Calculated properties

| Compound | Space group | Theory | High-frequency dielectric constant ε_∞ | ε_ion | Refraction index | Optical anisotropy Δn | sub-bandgap reflectance | α_e [Å³ per formula unit] |
|---|---|---|---|---|---|---|---|---|
| Cu2ZnZrS4 | I-42m | r2SCAN meta-GGA | 8.14 | 3.03 | 2.85 | 0.101 | 0.231 | 26.7 |